Calculated properties

Within PBEsol+D3(BJ), ordered GaTe$_{0.5}$S$_{0.5}$ (P6$_3$mc) (biaxial ε$_∥$ = +1.6%, (0001) plane) is found to have a volume of 25.3 Å³/atom.
Within r2SCAN meta-GGA, Sc$_3$SbS$_3$ (Cm) is found to have a density of 2.618 g/cm³, a mean distance to the nearest neighbour of 2.459 Å, a lattice constant a of 14.27 Å, a lattice constant b of 4.275 Å, a lattice constant c of 7.467 Å and a β of the conventional cell of 100.6 °.
Ir$_2$SbAsSe$_2$ (P2$_1$) (uniaxial ε_[001] = -2.25%, ε$_⊥$ = 0) was studied in DFT (PBEsol) (remark: without LO-TO splitting), where its highest zone-center phonon frequency equals 272 cm-1.
Within DFT (PBEsol), YCo4Ga (F-43m) is found to have a volume of 13.2 Å³/atom.
Within DFT (PBEsol), Rb2TiF4Cl2 (C2/m) (remark: doubtful) is found to have a hole mass (harmonic mean over directions) of 4.994 m_e.
scandium oxysulfide (Immm) was studied in r2SCAN meta-GGA, where its density equals 3.261 g/cm³, its mean distance to the nearest neighbour equals 2.184 Å, its lattice constant a equals 3.477 Å, its lattice constant b equals 3.969 Å, its lattice constant c equals 11.36 Å and its mean distance from the Sc site to its 4 nearest neighbours equals 2.105 Å.
Within HSE06 hybrid DFT, BaZnGa$_3$ (I4mm) (remark: without LO-TO splitting) is found to have a highest zone-center phonon frequency of 181 cm-1.
HfVSe$_2$Te$_2$ (P$\bar{6}$m2) was studied in BEEF-vdW, where its volume equals 26.5 Å³/atom.
NiTaO$_4$ (F222) (fixed FeTaO$_4$ cell) was studied in DFT (PBEsol), where its net magnetic moment equals 0.00 μB/atom.
Within HSE06 hybrid DFT, ZnPbF$_6$ (R$\bar{3}$) is found to have a calculated smallest direct gap of 4.014 eV.
Within N12-SX, Sc$_4$PAsSb$_2$ (P2/m) is found to have a calculated band gap of 0.00 eV.
WRu$_3$Al$_2$ (P4/mmm) (biaxial ε$_∥$ = -2%, (100) plane) was studied in DFT (PBEsol), where its lowest optical phonon at the zone centre (negative if imaginary) equals 111.6 cm⁻¹.